Computed values

## Hf1 O4 Zr1 (Pc), pair made of interstitial H and W at the Hf position, polar orthorhombic phase, Hf and Zr in alternate (001) planes, charge -2, spin 1/2, about C1 symmetry, nucleus: O with 2 Zr at 2.03 to 2.15 Å and 1 Hf at 2.12 Å, 3.25 Å from the atom with the most spin
HSE results
¹⁷O HFC principal value A_ii (lowest in magnitude): -4.82 MHz
intermediate-magnitude principal value of the ¹⁷O hyperfine tensor: -4.84 MHz
¹⁷O principal hyperfine coupling constant (largest in magnitude): -9.40 MHz
core contribution to the ¹⁷O Fermi contact term: 0.92 MHz

## cleavage of CH₃C(CH₂)NC(CH₂)NC(CH₂)CH₃* into CH₃C(CH)NC(CH₂)NC(CH₂)CH₃* and H* on Al/Cu-terminated η2-CuAl(001) (setting with b shortest and a longest)
harmonic transition-state theory on RPBE//rev-vdW-DF2 results
log10(k_f/s⁻¹) at 200 °C: 3.0
log10(k_f/s⁻¹) at 300 °C: 4.8
log10(k_f/s⁻¹) at 400 °C: 6.1
300 °C reverse rate constant per site at unit coverages, log10(k/s⁻¹): 4.4

## interstitial O near the interface of amorphous HfO2 on amorphous InGaZnO4, 0.7 Å into the amorphous InGaZnO4 from interface 1, bonded to 1 In + 1 O at charge +1, bonded to 1 Ga + 1 In + 1 Zn at charge -2
TASK results
remark: one site in one model; includes a wider rearrangement of the stack; the defect moves or rebonds away from this site; not converged with the cell's size; its depth differs with its charge; the same calculation in HSE06 missed its lab check
U_eff (q = -1): -0.71 eV

## clean rhodium (111) surface, ordered monolayer of the phosphonic acid C6H2F5O3P (R-PO(OH)2 → RPO3H* + ½ H2, R = pentafluorophenyl), coverage 2.68 molecules nm⁻², 1 per surface cell
BEEF-vdW on rev-vdW-DF2 geometries results
remark: this kind of calculation missed its lab check; such changes were mostly too negative
change in work function after coating (Δφ): -0.28 eV

## 2H-AlN, pair made of an Al monovacancy and S at the N position, defect charge -1, electron spin 1/2, point symmetry ~C1
r2SCAN on HSE06 geometries results
spin population summed over all Al atoms: 0.01 electrons
spin population summed over all N atoms: 0.94 electrons
spin population summed over all S atoms: 0.04 electrons

## the aqueous cleavage of the Si-Si bond of SiH(SiH3)2-SiH3 (a cluster model of silicon) by F⁻, 1 further explicit water, etchant at 1 mol/L, associative path
DLPNO-CCSD(T)/CBS//B3LYP-D4 plus ωB97M-V/SMD solvation results
remark: this method missed its lab check; the change with temperature is unreliable; with so few waters the barrier may be far off
base-10 logarithm of the per-bond Eyring rate in s⁻¹ at 80 °C and an etchant concentration of 1 mol L⁻¹: -0.7

## P-doped ZnTe (F-43m, 2.8×10²⁰ cm⁻³, 1.56% of Te sites substituted), periodic doping, neutral charge state, lattice vectors held at pristine r2SCAN+rVV10 values, SOC off
LAK on r2SCAN geometries results
remark: not checked against measurements
conduction band energy at the L point with respect to the CBM in the pristine host: 0.255 eV
doping-induced change in the conduction valley offset E_L − E_c: 0.010 eV

## normal spinel MgAl₂O₄, P at the Al position, at the chemical-potential limit giving the lowest formation energy, Δμ(P) = 0 eV, Δμ(Al) = -2.77 eV (elemental references)
r2SCAN with HSE06 band edges results
remark: not checked against measurements
energy of formation for net charge +2 with the electron chemical potential at the VBM: -4.83 eV
energy of formation for net charge +1 with the electron chemical potential at the VBM: 0.31 eV
energy of formation for net charge 0 with the electron chemical potential at the VBM: 4.46 eV
defect formation energy at mid-gap: 2.36 eV

## single Hf atom on freestanding 1H-WSe₂ monolayer with two adjacent Se column vacancies (four Se atoms missing)
HSE06+rVV10 on r2SCAN+rVV10 geometries results
remark: not checked against measurements; leaving the opening costs more
barrier to cross the sheet from its landing position: 1.33 eV

## AlN:B (P63mc, [B] = 1.3×10²¹ cm⁻³, 2.78% of Al sites), without spin-orbit coupling, periodic arrangement of neutral dopant atoms, undoped bulk r2SCAN cell dimensions
r²SCAN results
remark: not checked against measurements
VBM shift upon doping, with host-core alignment: 0.066 eV
spectral weight P_Km(k) of the valence band edge state: 98 %
B contribution to the valence band maximum: 0.3 %
E_C(doped) − E_C(undoped) with the host cores aligned: -0.063 eV
conduction-band-edge spectral weight after doping: 94 %
boron character of the conduction band edge: 2.3 %

## reaction Al(CH3)* → Al* + CH3* on Al-terminated γ-TiAl(110) precovered with 11.0 C per nm², surface cell area 1.37 nm²
rev-vdW-DF2 results
remark: this method missed its lab check on clean surfaces' barriers; the surface itself rearranges; the layer rearranges into a lower form than its reference; the layer has a lower arrangement that the search missed; the saddle has no imaginary mode on a rigid slab; counts from the reactant's rearranged layer; may include a further rebuilding of the surface
activation energy from the adsorbed reactant: 1.09 eV

## initially bare Ag(111), after adsorbing 10.4 N per nm², 0.86 nm² cell
r2SCAN+rVV10 results
remark: a rebuilt layer, which a real surface needn't reach
mean q_Bader of added N (bound to 6 Ag, at least one of them > 0.6 Å above the N): -1.08 e
mean bond length d_N–Ag of an added N atom bound to 6 Ag with at least one of them over 0.6 Å higher than itself: 2.146 Å

## Si3H8 adsorbed on Si-terminated tetragonal WSi2(112) precovered with 6.4 Br per nm², 1.24 nm² cell
optB88-vdW//rev-vdW-DF2 results
remark: the same calculation in rev-vdW-DF2 missed its lab check on clean surfaces; the surface itself rearranges; the layer has a lower arrangement that the search missed
E_ad (negative = bound): -0.61 eV
change in adsorption energy relative to the clean surface (positive = weaker binding): 0.03 eV

## an extra Ir atom in amorphous Y2Si2O7, charge +2, Fermi level at mid-gap, mean over cells' lowest sites
DD-PBE0 on r2SCAN geometries results
remark: not checked against measurements; a learned potential made the glass; the glass settled further in some cells
insertion energy relative to an isolated Ir atom: -3.21 eV

## monoclinic HfO₂ (P2₁/c), interstitial Ni, total spin moment of 0 μB in the 0 charge state and 1 μB in the -1 charge state
r²SCAN results
remark: one charge is never the lowest (negative U); one charge would lose its carrier to a band; from an extrapolated curve; such values missed their lab check
Franck–Condon shift d_FC in charge state -1, from the geometry of charge state 0: 0.70 eV
electron–phonon coupling strength (Huang–Rhys factor) in charge state -1, from the geometry of charge state 0: 20

## prereaction adduct in the vapor-phase silylation WOF₄ + SiH₂Cl₂ → WO(SiHCl₂)F₃ + HF, multiplicity: singlet
ωB97X-D3(BJ) results
distance between the H and F atoms that become bonded in the reaction: 2.77 Å
MBO of the H–F bond that forms in the reaction: 0.00

## H-covered 3C-SiC(001)(2×1), reaction SiH2(g) + H* → SiH3* (insertion in a surface bond) at a surface Si atom, 1.52 nm² surface cell
r2SCAN+rVV10 results
remark: not checked against measurements; no saddle was found; the barrier from the intact adsorbed state is unknown
activation barrier relative to the start of the reaction pathway: 0.00 eV

## elementary step CH₃OH* + Br* ⟶ CH₃O* + HBr* on Br-precovered Mo(321) at 6.3 Br per nm², surface cell area 1.11 nm²
RPBE//rev-vdW-DF2 results
remark: it binds differently on the clean surface
transition-state energy relative to that on the clean surface, both referenced to the gas phase: 1.29 eV

## clean GaAs(110) surface, N atom (bonded to 2 C and Zr, and to Ga of the surface) of intact adsorbed ZrCp(NMe2)3, surface coverage 0.74 nm⁻²
HSE06 ΔSCF on r2SCAN+rVV10 geometries results
remark: its lab check passed, but had no case like this
N 1s binding energy (referenced to the vacuum level of the adsorbate-free surface, calibrated to one measured line): 403.26 eV

## amorphous In-Zn oxide (In:Zn = 1:1), H atom (neighbours Zn at 1.66 Å (which has 3 O), Zn at 1.81 Å (3 O); nearest O at 2.36 and 2.55 Å) at an O vacancy with one H 2.2 Å away (charge -1; as H on metal; the missing O was bonded to 2 In and 1 Zn; the metals nearest to the vacant site are Zn at 1.7 Å, In at 1.7 Å, In at 1.9 Å, Zn at 3.1 Å and Zn at 3.5 Å)
LAK on r2SCAN geometries results
remark: such values missed their lab check, which had only other elements; a learned potential made the glass; it may ionize in a larger cell; metals trap two of the electrons, and in HSE06 such forms are almost never as stable as charge +1
²H quadrupole coupling constant C_Q: 0.070 MHz
η_Q: 0.12

## Zr (P6₃/mmc), F hopping between interstitial positions, direction of maximum diffusivity, only weakly anisotropic
r2SCAN + harmonic transition-state theory results
remark: not checked against measurements
log10 of the diffusion coefficient in m²/s at 100 °C: -24.3
log10 of the diffusion coefficient in m²/s at 400 °C: -16.3
log10 of the diffusion coefficient in m²/s at 800 °C: -12.6
activation energy for diffusion from the Arrhenius slope at 400 °C: 1.33 eV
log₁₀[D₀/(m² s⁻¹)] at 400 °C: -6.3

## amorphous indium germanium oxide (In:Ge = 5:1 in atomic ratio) with interstitial hydrogen, mean of O bonded to 2 In and 1 Ge
r²SCAN results
remark: a learned potential made the glass; not checked against measurements
energy referenced to the average over O sites, charge +1: 0.19 eV

## diffusion of the pair of substitutional P and a vacancy on Ni sites along the (110) twin boundary in MnP-type NiSi
GGA-PBEsol results
remark: not checked against measurements; a path might leave an antisite behind
migration energy along [001]: 1.96 eV
migration energy along [1-10]: 1.96 eV

## bare Ru(0001), band of the antisymmetric N-C stretch of CH3 bonded to N (mixed with the rock of CH3 bonded to N; one mode per cell) at the reacting site before the step SiMe3* → SiMe2* + Me* (earlier: SiMe3(NMe2) dissociates at its bond to NMe2), 1.0 nm² cell
GGA-PBEsol results
remark: not checked against measurements
infrared intensity per cell for polarization perpendicular to the surface: 0.0 km/mol

## wurtzite GaN (P6₃mc), pair made of a native N interstitial and Sc at the Ga position, charge -1, C1 symmetry, local vibrational mode: the 2nd highest of 5
r²SCAN results
remark: the structure may be metastable in r2SCAN
harmonic frequency: 816 cm⁻¹
harmonic wavenumber after ¹⁴N → ¹⁵N isotopic substitution at the defect N atom: 806 cm⁻¹
harmonic frequency with ¹⁵N substituted for ¹⁴N at an N site 1.45 Å from the defect N atom: 805 cm⁻¹

## TaBr₅ + BCl₃ → TaBr₄Cl + BBrCl₂ (gas-phase ligand exchange)
ωB97M-V//ωB97X-D3(BJ) results
remark: not checked against measurements
298 K enthalpy of the transition structure for elementary step 2 of 2 on the singlet PES relative to infinitely separated reactants: 7.2 kJ/mol

## gaseous Si(OMe)3(acac), name: (acetylacetonato)trimethoxysilane
ωB97X-D3(BJ) results
Hirshfeld atomic charge of Si: 0.52 e
least positive Hirshfeld partial charge on a methoxide ligand: -0.21 e
maximum Hirshfeld group charge q(OMe) of an individual methoxo ligand: -0.18 e
net charge on the acac moiety from Hirshfeld population analysis: 0.05 e

## subsurface interstitial P under the stepped Ir(211) surface, 1.4 P atoms/nm², most stable site 2.15 to 4.3 Å deep
r2SCAN+rVV10 on rescaled rev-vdW-DF2 geometries results
remark: the same calculation in rev-vdW-DF2 missed its lab check on pure metals; metastable, as a structure with a displaced host atom lies over 1 eV lower
energy of absorption per P atom from PH₃ gas with release of 3/2 H₂ gas (negative if exothermic): 2.92 eV
energy relative to adsorbed P: 5.79 eV

## Si–H bond cleavage in Si(OH)₃-H by NH₂O⁻ in aqueous solution, extra explicit waters: 3, etchant: 1 M, mechanism: associative
LC-ωPBE-D3(BJ)/SMD//B3LYP-D4 results
remark: this method missed its lab check; in ωB97M-V/SMD it lies below a neighboring minimum, so is no barrier from that side
ΔG(separated reactants → H-transfer TS3) at 25 °C: 17.6 kJ/mol

## initially bare ZrN(100), after adsorbing 1.2 I per nm², removal of one surface atom as ZrI(g), 0.84 nm² cell
r2SCAN+rVV10 results
remark: not checked against measurements; an upper bound
removal energy at the easiest site found, with any ligands taken from the surface: 8.92 eV

## 2H-phase MoTe₂ (P63/mmc) with 2% Nb-for-Mo substitution (dopant concentration 2.6×10²⁰ cm⁻³), layered bulk, neutral dopants in a periodic supercell, undoped r2SCAN+rVV10 lattice parameters, without SOC
TASK on r2SCAN+rVV10 geometries results
remark: the same calculation in HSE06 missed its lab check
optical bandgap increase with E_F lowered rigidly in the undoped host bands to give the same hole count: 0.056 eV
hole optical mass from rigid-band filling of the pure host to the same carrier concentration: 1.09 m_0
ħω_p (unscreened, undoped host in the RBA, equal hole density): 0.572 eV

## Cd1 Te1 (F-43m), under (001)[110] shear, all other stress components relaxed
GGA-PBEsol results
true shear stress at a shear strain of 21%: 3.68 GPa
true shear stress at a shear strain of 24.5%: 4.10 GPa
true shear stress at a shear strain of 28%: 4.44 GPa
true shear stress at a shear strain of 31.5%: 4.64 GPa
true shear stress at a shear strain of 35%: 4.67 GPa
true shear stress at a shear strain of 38.5%: 4.51 GPa